Relaxed structures from a DFT study of a Ga vacancy near the interface of SiO2 on the polar faces of Al0.25Ga0.75N

They can include metastable forms and reference structures, such as a clean host or a free molecule. Learned potentials proposed many of the starting structures, and made any amorphous part.

A periodic cell (Al20Ga58H6N75O73Si33, charge +2, net moment 1 μB), relaxed in HSE06:
265
Lattice="11.4786 0 0 -0.4415 11.4701 0 0.8757 -0.6175 24.9292" pbc="T T T"
N 2.324 8.796 0.411
N 8.515 7.124 0.497
N 4.706 10.982 0.509
Ga 3.805 0.808 0.703
N 9.432 4.111 0.728
N 3.32 5.674 0.724
N 0.186 6.385 0.713
N 5.448 7.895 0.662
N 6.262 4.842 0.765
N 10.771 9.504 0.836
N 1.938 0.33 0.855
N 7.284 1.865 0.903
N 7.817 10.29 0.871
N 4.169 2.652 0.98
N 1.072 3.293 0.967
N 10.494 1.104 1.056
Ga 10.318 7.663 1.24
Ga 4.104 9.246 1.152
Ga 6.83 0.044 1.315
Ga 8.057 5.369 1.263
Ga 1.932 7.002 1.264
Ga 7.247 8.468 1.294
Al 1.07 9.973 1.335
Ga 2.81 3.955 1.433
Ga 11.186 4.649 1.359
Al 5.042 6.138 1.363
Al 9.538 10.807 1.448
Ga 9.083 2.351 1.458
Ga 5.959 3.126 1.515
Al 0.74 1.534 1.623
N 1.061 9.779 3.137
N 1.99 6.967 3.25
N 10.248 7.667 3.21
N 4.114 9.187 3.18
N 6.75 0.082 3.282
N 11.179 4.659 3.304
N 8.044 5.41 3.252
N 5.021 6.185 3.273
N 7.159 8.461 3.251
N 9.454 10.769 3.322
N 9.021 2.361 3.398
N 5.91 3.166 3.429
N 2.805 4.024 3.369
N 0.839 1.537 3.58
Al 2.346 8.75 3.85
Ga 10.827 9.464 3.826
Al 6.349 4.978 3.934
Al 3.267 5.788 3.921
Ga 0.167 6.485 3.87
Ga 8.519 7.195 3.902
Al 5.444 7.931 3.861
Ga 7.702 10.231 3.915
Ga 10.353 1.047 4.004
Ga 7.237 1.847 4.002
Ga 1.044 3.497 4.014
Ga 9.403 4.192 3.954
Ga 4.781 10.744 4.003
Ga 4.154 2.952 4.088
N 1.991 0.981 4.232
N 1.864 0.582 5.576
N 6.315 4.988 5.821
N 3.228 5.785 5.817
N 0.173 6.487 5.843
N 5.397 8.05 5.765
N 2.394 8.778 5.785
N 10.745 9.542 5.784
N 10.282 1.132 5.908
N 7.172 1.854 5.917
N 4.109 2.702 5.926
N 0.978 3.515 5.915
N 9.428 4.235 5.891
N 8.508 7.266 5.85
N 7.593 10.328 5.862
N 4.558 11.036 5.855
Ga 1.024 10.069 6.333
Ga 3.664 0.892 6.443
Al 1.908 7.018 6.422
Al 6.763 0.113 6.514
Ga 0.533 1.724 6.513
Ga 8.958 2.428 6.489
Ga 5.92 3.219 6.541
Ga 2.745 4.027 6.523
Al 11.156 4.757 6.483
Ga 8.072 5.492 6.539
Ga 5.004 6.269 6.524
Ga 10.292 7.775 6.462
Ga 7.162 8.521 6.51
Al 4.111 9.252 6.47
Ga 9.409 10.788 6.468
N 1.916 7.002 8.313
N 1.06 10.169 8.315
N 6.737 0.134 8.386
N 3.644 0.918 8.376
N 0.635 1.616 8.417
N 8.957 2.415 8.393
N 2.796 3.961 8.422
N 11.166 4.706 8.354
N 10.268 7.81 8.402
N 4.166 9.265 8.357
N 9.415 10.794 8.387
N 5.854 3.256 8.462
N 8.02 5.474 8.478
N 5.049 6.276 8.5
N 7.118 8.508 8.461
Ga 2.351 8.812 8.892
Al 1.942 0.407 9.049
Ga 10.285 1.125 8.991
Al 4.1 2.709 8.955
Ga 9.4 4.198 9.042
Ga 0.106 6.505 8.955
Ga 7.642 10.304 9.022
Ga 4.536 11.074 9.035
Ga 7.196 1.934 9.057
Ga 1.011 3.433 9.069
Ga 3.261 5.737 9.059
Ga 8.506 7.273 9.118
Ga 10.775 9.581 9.063
Al 6.309 4.986 9.165
Al 5.408 8.038 9.167
N 4.072 2.752 10.779
N 2.337 8.735 10.82
N 10.287 1.143 10.879
N 9.42 4.133 10.94
N 0.144 6.523 10.869
N 7.683 10.319 10.926
N 1.988 0.421 10.987
N 7.24 1.941 10.99
N 0.976 3.338 10.996
N 3.184 5.766 11.025
N 8.522 7.272 11.049
N 4.512 11.057 11.005
N 6.299 4.96 11.11
N 5.325 8.108 11.143
N 10.826 9.618 11.055
Al 1.859 7.001 11.195
Ga 6.78 0.135 11.533
Ga 3.799 1.038 11.541
Ga 11.181 4.706 11.541
Al 0.535 1.562 11.564
Al 9.014 2.396 11.568
Ga 5.803 3.109 11.594
Ga 1.168 10.089 11.588
Ga 9.424 10.859 11.565
Ga 2.734 3.927 11.66
Ga 8.149 5.437 11.682
Ga 10.32 7.776 11.742
Ga 7.203 8.569 11.694
Al 3.921 9.365 11.651
Ga 4.957 6.245 11.824
O 5.033 1.987 13.027
O 2.663 9.736 13.1
O 11.703 0.928 13.16
O 9.322 2.146 13.246
H 2.808 3.816 13.18
O 6.917 -0.057 13.295
O 11.377 5.184 13.266
H 10.53 7.908 13.26
O 8.693 5.267 13.383
O 7.51 8.935 13.454
O 4.963 6.044 13.639
O 9.066 11.053 13.709
Si 10.296 1.087 13.956
Si 7.48 10.424 14.044
Si 10.077 5.25 14.204
Si 5.177 2.275 14.649
O 3.258 7.693 14.619
Si 2.991 9.272 14.687
O 6.361 3.405 14.766
O 4.374 10.045 14.915
Si 4.122 6.358 14.981
O 3.706 2.72 15.142
O 10.159 4 15.215
O 10.078 6.557 15.188
O 2.988 5.227 15.27
O 10.633 1.458 15.484
O 5.579 1.014 15.555
O 6.904 10.491 15.563
O 1.144 3.239 15.701
Si 2.675 3.746 15.846
O 1.874 9.537 15.821
O 7.737 5.579 15.892
Si 5.354 10.92 15.858
Si 11.059 2.952 16.017
Si 7.103 4.067 16.064
O 5.026 6.586 16.345
Si 8.927 6.655 16.301
O 8.62 8.249 16.543
O 8.117 3.005 16.735
O 10.918 9.617 16.662
O 5.904 4.268 17.136
Si 0.966 9.363 17.17
O 2.966 3.757 17.414
Si 9.471 9.365 17.366
O 4.872 10.58 17.353
O 10.6 3.047 17.576
O 8.624 10.724 17.639
Si 5.573 5.759 17.667
O 9.445 6.156 17.752
O 1.092 7.905 17.915
Si 9.046 2.953 18.073
O 1.43 10.502 18.25
O 6.902 6.264 18.499
O 4.378 5.618 18.736
Si 3.131 4.583 18.768
O 8.855 1.574 18.87
Si 8.408 5.756 18.928
O 9.875 8.889 18.867
Si 4.941 10.987 18.912
Si 8.48 0.019 18.96
O 1.825 5.508 19.01
O 8.554 4.144 19.072
O 6.911 -0.122 19.182
O 4.514 0.868 19.174
Si 1.381 7.037 19.278
Si 1.69 -0.402 19.767
O 3.416 3.407 19.836
O 4.463 9.694 19.791
O 2.098 1.151 19.966
O 2.597 7.786 20.037
Si 3.575 1.827 20.093
Si 9.954 9.819 20.196
O 11.209 10.823 20.222
O 8.893 6.466 20.296
O 11.569 6.883 20.268
O 8.676 10.783 20.278
Si 3.276 9.08 20.708
O 2.174 10.257 20.818
Si 10.178 7.104 21.043
O 10.016 8.693 21.342
O 4.276 1.838 21.566
O 5.832 -0.263 22.049
O 3.656 8.649 22.248
Si 5.267 1.125 22.578
O 10.123 6.422 22.558
O 6.207 8.541 23.073
O 5.38 4.133 23.25
O 1.589 7.232 23.238
O 11.503 4.202 23.319
O 6.408 1.883 23.441
O 8.809 4.033 23.412
O 2.783 4.626 23.373
O 7.444 6.187 23.405
Ga 6.149 10.277 23.363
O 1.576 0.87 23.497
O 10.199 1.842 23.495
O 4.715 6.552 23.531
Si 2.701 8.326 23.531
O 8.767 8.284 23.616
O 1.947 9.79 23.64
O 7.846 10.857 23.562
Ga 7.05 3.689 23.729
Ga 1.218 5.502 23.675
Si 8.996 6.694 23.68
O 10.409 10.324 23.742
O 4.152 0.509 23.761
Si 10.233 3.403 23.84
Si 4.23 5.028 23.846
Si 6.189 7.169 23.807
Si 2.657 -0.154 24.008
Ga 11.338 0.573 23.967
Si 8.932 9.806 24.035
H 11.581 8.99 24.75
H 8.151 1.248 24.807
H 5.197 2.221 24.907
H 1.943 2.583 24.874

A periodic cell (Al20Ga58H6N75O73Si33, charge +1), relaxed in HSE06:
265
Lattice="11.4786 0 0 -0.4415 11.4701 0 0.8757 -0.6175 24.9292" pbc="T T T"
N 2.324 8.793 0.429
N 8.49 7.158 0.485
N 4.629 11.039 0.574
N 9.403 4.141 0.687
N 6.241 4.88 0.745
N 3.301 5.703 0.72
N 0.162 6.435 0.703
N 5.423 7.917 0.682
N 1.039 3.391 0.836
N 10.726 9.54 0.805
N 7.78 10.308 0.848
N 1.89 0.399 0.904
N 10.367 1.12 0.923
N 7.219 1.891 0.874
N 4.135 2.694 0.938
Al 1.039 10.028 1.144
Ga 3.757 0.839 1.245
Ga 8.028 5.393 1.246
Ga 10.285 7.694 1.219
Ga 4.099 9.281 1.204
Ga 6.791 0.069 1.341
Ga 11.153 4.69 1.331
Ga 1.925 7.01 1.259
Ga 7.22 8.496 1.296
Al 0.596 1.647 1.405
Ga 9.008 2.381 1.403
Ga 2.789 3.966 1.417
Al 5.024 6.161 1.371
Al 9.483 10.842 1.423
Ga 5.908 3.163 1.498
N 1.041 9.697 3.06
N 3.963 0.917 3.211
N 8.036 5.443 3.238
N 10.262 7.709 3.203
N 4.117 9.214 3.218
N 6.78 0.08 3.299
N 0.45 1.826 3.266
N 8.959 2.404 3.349
N 11.159 4.707 3.28
N 5.011 6.214 3.276
N 1.976 6.991 3.251
N 7.162 8.476 3.251
N 9.443 10.79 3.301
N 5.912 3.21 3.412
N 2.809 4.002 3.357
Ga 9.387 4.208 3.926
Al 6.327 4.979 3.921
Al 3.275 5.748 3.911
Ga 0.159 6.493 3.873
Ga 8.507 7.211 3.893
Al 5.437 7.975 3.866
Al 2.43 8.711 3.893
Ga 10.742 9.485 3.862
Ga 7.659 10.259 3.913
Ga 4.605 10.968 3.941
Ga 10.27 1.102 3.951
Ga 7.198 1.869 3.971
Ga 4.126 2.706 3.969
Ga 1.04 3.511 3.972
N 6.329 4.98 5.815
N 3.238 5.759 5.811
N 0.186 6.463 5.845
N 8.525 7.25 5.845
N 5.418 8.03 5.777
N 2.412 8.741 5.803
N 10.774 9.516 5.798
N 10.308 1.114 5.87
N 7.187 1.841 5.903
N 4.118 2.666 5.891
N 0.998 3.47 5.886
N 9.442 4.218 5.871
N 7.63 10.309 5.869
N 4.606 11.005 5.888
N 1.939 0.365 6.039
Al 1.93 6.979 6.426
Al 6.779 0.087 6.492
Ga 3.757 0.864 6.492
Ga 0.573 1.675 6.482
Ga 8.971 2.408 6.464
Ga 5.907 3.2 6.498
Ga 2.785 3.972 6.478
Al 11.176 4.716 6.462
Ga 8.081 5.47 6.521
Ga 5.017 6.252 6.509
Ga 10.3 7.745 6.464
Ga 7.178 8.508 6.502
Al 4.15 9.252 6.465
Ga 1.048 9.993 6.452
Ga 9.432 10.78 6.461
N 11.185 4.677 8.34
N 1.934 6.968 8.32
N 6.766 0.111 8.382
N 3.685 0.894 8.438
N 0.648 1.589 8.418
N 8.979 2.39 8.377
N 5.87 3.235 8.444
N 2.813 3.928 8.4
N 10.281 7.78 8.405
N 4.182 9.236 8.369
N 1.071 10.096 8.413
N 9.444 10.769 8.386
N 8.038 5.45 8.469
N 5.064 6.252 8.496
N 7.138 8.486 8.461
Ga 0.122 6.473 8.946
Ga 2.387 8.762 8.926
Al 1.962 0.376 9.047
Ga 10.304 1.104 8.982
Ga 7.21 1.914 9.031
Al 4.123 2.689 8.953
Ga 1.034 3.405 9.048
Ga 9.418 4.171 9.024
Ga 3.28 5.696 9.043
Ga 7.663 10.285 9.011
Ga 4.571 11.043 9.039
Al 6.324 4.959 9.144
Ga 8.518 7.245 9.11
Ga 10.78 9.543 9.091
Al 5.428 8.012 9.159
N 4.09 2.734 10.782
N 10.302 1.12 10.876
N 9.436 4.11 10.928
N 0.159 6.494 10.864
N 2.361 8.693 10.854
N 7.701 10.297 10.922
N 1.999 0.394 10.993
N 7.257 1.92 10.974
N 0.992 3.314 10.984
N 3.204 5.731 11.018
N 8.539 7.249 11.045
N 4.535 11.028 11.018
N 6.317 4.938 11.1
N 5.346 8.084 11.143
N 10.835 9.588 11.08
Al 1.876 6.96 11.194
Ga 6.8 0.117 11.524
Ga 3.809 1.009 11.511
Ga 11.197 4.678 11.528
Al 0.551 1.541 11.556
Al 9.026 2.374 11.553
Ga 5.823 3.088 11.585
Ga 1.184 10.059 11.587
Ga 9.437 10.837 11.561
Ga 2.749 3.898 11.654
Ga 8.164 5.413 11.667
Ga 10.335 7.744 11.744
Ga 7.222 8.547 11.687
Al 3.945 9.339 11.661
Ga 4.975 6.222 11.807
O 5.066 1.99 13.03
O 2.674 9.738 13.108
O 11.715 0.932 13.162
O 9.327 2.135 13.239
H 2.8 3.786 13.176
O 6.94 -0.064 13.289
O 11.387 5.158 13.257
H 10.545 7.859 13.262
O 8.703 5.256 13.375
O 7.528 8.924 13.45
O 4.971 6.053 13.629
O 9.083 11.043 13.715
Si 10.305 1.081 13.95
Si 7.497 10.413 14.039
Si 10.087 5.239 14.193
Si 5.2 2.277 14.645
O 3.266 7.699 14.635
Si 2.998 9.279 14.691
O 6.377 3.414 14.772
O 4.383 10.05 14.917
Si 4.132 6.36 14.97
O 3.728 2.719 15.145
O 10.169 3.997 15.214
O 2.995 5.227 15.243
O 10.092 6.548 15.178
O 10.64 1.455 15.48
O 5.607 1.018 15.553
O 6.916 10.48 15.556
O 1.158 3.232 15.689
Si 2.688 3.748 15.828
O 1.88 9.55 15.824
O 7.751 5.583 15.891
Si 5.371 10.922 15.853
Si 11.072 2.948 16.009
Si 7.118 4.072 16.067
O 5.037 6.578 16.336
Si 8.943 6.659 16.292
O 8.637 8.255 16.529
O 8.134 3.009 16.735
O 10.917 9.646 16.654
O 5.922 4.269 17.144
Si 0.964 9.387 17.168
O 4.889 10.585 17.348
O 2.972 3.786 17.396
Si 9.471 9.382 17.357
O 10.619 3.048 17.571
O 8.608 10.73 17.635
Si 5.583 5.762 17.664
O 9.458 6.166 17.745
O 1.079 7.929 17.914
Si 9.065 2.959 18.071
O 1.426 10.526 18.247
O 6.913 6.271 18.491
O 4.384 5.632 18.729
Si 3.129 4.606 18.754
Si 5.374 -0.452 18.902
O 8.874 1.58 18.867
Si 8.42 5.765 18.921
O 9.879 8.906 18.855
Si 8.471 0.031 18.959
O 1.826 5.536 18.987
O 4.494 0.896 19.128
O 8.575 4.154 19.065
O 6.9 -0.079 19.178
Si 1.378 7.061 19.276
Si 1.678 -0.377 19.766
O 3.393 3.428 19.817
O 4.44 9.734 19.782
O 2.097 1.17 19.966
O 2.597 7.811 20.024
Si 3.577 1.851 20.08
Si 9.949 9.835 20.188
O 11.19 10.859 20.201
O 8.898 6.482 20.284
O 11.571 6.889 20.269
O 8.66 10.783 20.27
Si 3.263 9.111 20.705
O 2.14 10.267 20.823
Si 10.177 7.119 21.044
O 10.027 8.709 21.325
O 4.31 1.877 21.521
O 5.797 -0.252 22.084
O 3.647 8.681 22.235
Si 5.243 1.152 22.592
O 10.098 6.453 22.557
O 5.365 4.199 23.224
O 1.587 7.284 23.232
O 6.148 8.619 23.156
O 11.484 4.267 23.293
O 6.424 1.937 23.381
O 10.206 1.91 23.381
O 8.787 4.098 23.394
O 2.764 4.674 23.361
O 7.397 6.237 23.396
O 1.552 0.839 23.537
O 4.671 6.606 23.539
Si 2.741 8.333 23.541
Ga 6.031 10.357 23.501
O 8.21 -0.575 23.582
O 8.723 8.31 23.584
O 10.336 10.329 23.632
Ga 7.024 3.713 23.716
Ga 1.203 5.554 23.67
Si 8.954 6.724 23.67
O 4.141 0.613 23.752
Si 10.214 3.452 23.797
Si 4.213 5.067 23.845
Si 6.152 7.22 23.832
O 2.026 9.814 23.768
Ga 11.27 0.574 23.863
Si 8.863 9.836 24.005
Si 2.73 -0.084 24.052
H 1.95 2.785 24.741
H 11.499 9.016 24.718
H 8.055 1.247 24.779
H 5.121 2.14 24.857

A periodic cell (Al20Ga58H6N75O73Si33, charge +1, net moment 4 μB), relaxed in HSE06:
265
Lattice="11.4786 0 0 -0.4415 11.4701 0 0.8757 -0.6175 24.9292" pbc="T T T"
N 2.326 8.792 0.43
N 8.491 7.159 0.485
N 4.631 11.039 0.572
N 9.404 4.142 0.687
N 6.242 4.882 0.745
N 3.302 5.704 0.72
N 0.163 6.436 0.703
N 5.424 7.918 0.682
N 1.04 3.394 0.832
N 10.725 9.541 0.804
N 7.781 10.309 0.848
N 1.891 0.4 0.908
N 10.366 1.121 0.92
N 7.219 1.892 0.873
N 4.136 2.697 0.935
Al 1.039 10.027 1.144
Ga 3.761 0.842 1.242
Ga 8.029 5.394 1.245
Ga 10.285 7.694 1.219
Ga 4.1 9.282 1.204
Ga 6.792 0.07 1.341
Ga 11.153 4.692 1.331
Ga 1.925 7.011 1.26
Ga 7.221 8.496 1.296
Al 0.594 1.65 1.4
Ga 9.009 2.381 1.402
Ga 2.79 3.967 1.416
Al 5.025 6.162 1.371
Al 9.484 10.843 1.423
Ga 5.909 3.165 1.498
N 1.041 9.693 3.058
N 3.973 0.921 3.204
N 8.036 5.444 3.238
N 10.262 7.71 3.203
N 4.116 9.215 3.218
N 6.782 0.081 3.299
N 0.444 1.834 3.259
N 8.959 2.405 3.349
N 11.159 4.709 3.28
N 5.012 6.215 3.276
N 1.976 6.99 3.252
N 7.162 8.477 3.251
N 9.444 10.791 3.301
N 5.914 3.212 3.412
N 2.81 4.002 3.356
Ga 9.387 4.209 3.925
Al 6.328 4.98 3.922
Al 3.276 5.747 3.911
Ga 0.16 6.494 3.874
Ga 8.507 7.212 3.893
Al 5.437 7.976 3.867
Al 2.429 8.71 3.893
Ga 10.742 9.485 3.862
Ga 7.66 10.259 3.913
Ga 4.606 10.969 3.94
Ga 10.271 1.104 3.95
Ga 7.199 1.869 3.97
Ga 4.127 2.706 3.968
Ga 1.04 3.513 3.97
N 6.329 4.979 5.816
N 3.238 5.758 5.811
N 0.187 6.462 5.845
N 8.525 7.25 5.845
N 5.418 8.03 5.777
N 2.411 8.74 5.803
N 10.774 9.516 5.799
N 10.309 1.114 5.869
N 7.187 1.841 5.903
N 4.118 2.664 5.89
N 0.998 3.468 5.885
N 9.443 4.218 5.87
N 7.63 10.309 5.869
N 4.606 11.005 5.888
N 1.938 0.361 6.051
Al 1.93 6.978 6.426
Al 6.779 0.087 6.492
Ga 3.757 0.863 6.494
Ga 0.574 1.674 6.483
Ga 8.971 2.407 6.464
Ga 5.908 3.2 6.498
Ga 2.785 3.971 6.478
Al 11.177 4.715 6.462
Ga 8.082 5.47 6.521
Ga 5.017 6.252 6.509
Ga 10.3 7.744 6.465
Ga 7.178 8.508 6.503
Al 4.15 9.252 6.465
Ga 1.048 9.991 6.456
Ga 9.433 10.78 6.461
N 11.185 4.676 8.339
N 1.934 6.967 8.32
N 6.766 0.11 8.382
N 3.686 0.893 8.44
N 0.648 1.588 8.42
N 8.978 2.389 8.376
N 5.87 3.234 8.444
N 2.813 3.927 8.4
N 10.281 7.779 8.405
N 4.182 9.235 8.369
N 1.071 10.094 8.418
N 9.444 10.769 8.386
N 8.038 5.449 8.468
N 5.064 6.251 8.496
N 7.138 8.486 8.461
Ga 0.123 6.472 8.946
Ga 2.388 8.76 8.927
Al 1.962 0.375 9.047
Ga 10.304 1.103 8.982
Ga 7.21 1.914 9.031
Al 4.123 2.689 8.953
Ga 1.034 3.404 9.048
Ga 9.418 4.171 9.023
Ga 3.28 5.695 9.042
Ga 7.663 10.284 9.011
Ga 4.571 11.042 9.04
Al 6.324 4.958 9.144
Ga 8.518 7.244 9.11
Ga 10.779 9.542 9.092
Al 5.428 8.011 9.159
N 4.089 2.733 10.782
N 10.302 1.119 10.876
N 9.435 4.109 10.928
N 0.159 6.494 10.864
N 2.362 8.691 10.855
N 7.7 10.296 10.922
N 1.998 0.393 10.994
N 7.256 1.92 10.974
N 0.992 3.313 10.984
N 3.204 5.73 11.018
N 8.539 7.248 11.046
N 4.534 11.027 11.018
N 6.316 4.937 11.1
N 5.346 8.083 11.143
N 10.834 9.587 11.081
Al 1.876 6.958 11.195
Ga 6.799 0.116 11.524
Ga 3.809 1.008 11.511
Ga 11.196 4.678 11.528
Al 0.551 1.54 11.556
Al 9.026 2.373 11.554
Ga 5.823 3.087 11.586
Ga 1.184 10.058 11.585
Ga 9.437 10.837 11.562
Ga 2.749 3.898 11.654
Ga 8.163 5.412 11.667
Ga 10.334 7.743 11.745
Ga 7.222 8.547 11.687
Al 3.945 9.338 11.662
Ga 4.975 6.222 11.807
O 5.065 1.989 13.03
O 2.675 9.739 13.109
O 11.714 0.933 13.163
O 9.326 2.135 13.239
H 2.799 3.784 13.176
O 6.939 -0.065 13.29
O 11.385 5.157 13.257
H 10.547 7.858 13.262
O 8.701 5.253 13.375
O 7.528 8.923 13.451
O 4.97 6.052 13.629
O 9.082 11.043 13.716
Si 10.304 1.082 13.95
Si 7.496 10.413 14.039
Si 10.085 5.239 14.193
Si 5.198 2.277 14.644
O 3.263 7.698 14.633
Si 2.998 9.278 14.691
O 6.375 3.414 14.771
O 4.384 10.047 14.918
Si 4.129 6.359 14.969
O 3.726 2.718 15.145
O 10.168 3.998 15.215
O 2.993 5.226 15.243
O 10.088 6.55 15.176
O 10.637 1.456 15.48
O 5.605 1.017 15.552
O 6.916 10.48 15.557
O 1.156 3.231 15.69
Si 2.686 3.748 15.829
O 1.879 9.55 15.823
O 7.747 5.585 15.889
Si 5.37 10.922 15.854
Si 11.07 2.949 16.009
Si 7.116 4.073 16.066
O 5.034 6.579 16.335
Si 8.94 6.661 16.29
O 8.635 8.257 16.527
O 8.132 3.011 16.734
O 10.917 9.645 16.653
O 5.92 4.27 17.143
Si 0.963 9.387 17.168
O 4.886 10.586 17.348
O 2.97 3.786 17.396
Si 9.47 9.383 17.356
O 10.617 3.049 17.571
O 8.609 10.732 17.633
Si 5.581 5.763 17.663
O 9.455 6.167 17.743
O 1.079 7.93 17.914
Si 9.062 2.96 18.07
O 1.425 10.527 18.247
O 6.91 6.273 18.49
O 4.382 5.633 18.729
Si 3.127 4.607 18.754
Si 5.372 -0.451 18.902
O 8.871 1.582 18.866
Si 8.418 5.767 18.92
O 9.877 8.907 18.854
Si 8.47 0.033 18.957
O 1.825 5.537 18.988
O 4.494 0.897 19.13
O 8.572 4.156 19.064
O 6.9 -0.081 19.176
Si 1.377 7.061 19.276
Si 1.677 -0.377 19.765
O 3.393 3.429 19.818
O 4.439 9.734 19.782
O 2.095 1.171 19.964
O 2.595 7.813 20.026
Si 3.576 1.851 20.081
Si 9.948 9.836 20.186
O 11.189 10.859 20.201
O 8.896 6.484 20.283
O 11.569 6.891 20.268
O 8.659 10.785 20.269
Si 3.262 9.113 20.706
O 2.139 10.269 20.823
Si 10.175 7.12 21.043
O 10.024 8.71 21.324
O 4.304 1.876 21.524
O 5.801 -0.25 22.083
O 3.646 8.686 22.237
Si 5.242 1.153 22.592
O 10.096 6.454 22.556
O 5.367 4.204 23.222
O 1.59 7.284 23.231
O 6.149 8.619 23.154
O 11.484 4.269 23.292
O 6.421 1.941 23.381
O 10.207 1.912 23.378
O 8.788 4.1 23.394
O 2.764 4.674 23.361
O 7.396 6.238 23.396
O 1.553 0.838 23.541
O 4.669 6.61 23.54
Si 2.743 8.333 23.543
Ga 6.033 10.357 23.5
O 8.212 -0.574 23.581
O 8.723 8.311 23.584
O 10.337 10.329 23.629
Ga 7.025 3.716 23.716
Ga 1.204 5.555 23.671
Si 8.954 6.724 23.669
O 4.143 0.608 23.753
Si 10.214 3.454 23.796
Si 4.213 5.069 23.845
Si 6.152 7.221 23.832
O 2.025 9.813 23.774
Ga 11.269 0.575 23.861
Si 8.864 9.836 24.005
Si 2.73 -0.085 24.055
H 1.952 2.792 24.738
H 11.498 9.016 24.717
H 8.055 1.248 24.779
H 5.125 2.146 24.854
